[PBE+D4] lautite (CuAsS) (space group Pnma), (001) surface plane, 8.0 Å thick: DOS within ~0.2 eV of E_F = 0.529 states/eV per atom
[DFT (PBE)] trigonal InGa2Al3N6 (space group P3m1), silicon at the aluminum position (Si_Al) (site 2 of 3), 1 in every 9 substituted (remark: doubtful): total magnetization of the cell = 0.125 μ_B, highest spin moment of any atom = 0.010 μ_B